When Ti5O in C2/m is calculated with r2SCAN, the net magnetization is 0.00 μ_B/atom.
We ran isotropic Eliashberg theory in r2SCAN on Ti₄ON₃ in Pm3̄m and found that its superconducting critical temperature T_c (isotropic Migdal–Eliashberg, r2SCAN, with any spin–orbit coupling correction) is 22.6 K.
We ran r2SCAN+U on CuCo2(PO4)2 in P-1 (remark: the magnetic order is undecided) and found that its net magnetization is 0.00 μ_B/atom.
We ran r2SCAN+U on fingerite (Cu₁₁V₆O₂₆) and found that its shear elastic modulus is 44 GPa and its elastic modulus (E) is 113 GPa.